First-principles data

Calculations on an F atom (in C4F5; bonded to C; F-C 1.30 Å; one of 2 alike) of reacted hexafluorobutadiene (split into C4F5 (on Hf and O) and F (on Hf)) on clean monoclinic HfO2(-111) surface (coverage 0.76 per nm²) with r²SCAN ΔSCF on r²SCAN+rVV10 geometries (remark: not checked against measurements; other products may be lower) yield a F 1s chemical shift referenced to F bonded to C in gas-phase C4F6 (F–C 1.31 Å) of -1.11 eV, an initial-state part of the F 1s shift (relative to F bonded to C in gaseous C4F6, F-C 1.31 Å) of -0.11 eV and a final-state (screening) part of the F 1s shift (relative to F bonded to C in gaseous C4F6, F-C 1.31 Å) of -1.00 eV.

Calculations on an F atom (in C5HF6O2; bonded to C; F-C 1.31 Å; one of 2 alike) of reacted hexafluoroacetylacetone (enol) (split into C5HF6O2 (on Ga and N) and H (on N)) on bare GaN(10-10) surface (coverage 1.01 per nm²) with PBEsol ΔSCF on r²SCAN+rVV10 geometries (remark: not checked against measurements; other products may be lower) yield a F 1s binding energy shift with respect to F bonded to C in Hhfac vapor, average of 3 like atoms of -0.92 eV.